{"formula": "O-vacancy defect near the interface between Al2O3 and Ge(001)", "case": "0.4 Å into the amorphous Al2O3 from interface 1, the upper (001) face of Ge against Al2O3, total charge +1, reaction: H in the O vacancy → the vacancy + H on a nearby anion", "xc": "HSE06 + transition-state theory with a kT/h prefactor", "remark": "one path at one site in one model; an end point may not be fully relaxed; may include a change elsewhere in the stack; more than one step, with one saddle converged; not checked against measurements", "log10(k_f/s⁻¹) with zero-point energy correction at 125 °C": -5.9, "log10(k_f/s⁻¹) with zero-point energy correction at 400 °C": 2.0}